First-principles data

PBEsol predicts that GeI₂SeSr₄ (No. 10) has a lowest optical phonon frequency at Γ (imaginary shown as negative) of 46.73 cm^-1.